First-principles data

| Compound | Symmetry | Theory | Magnetic moment per atom [Bohr magnetons per atom] |
|---|---|---|---|
| rhombohedral CuV2(PO4)3 | No. 167 | r²SCAN+U | 0.00 |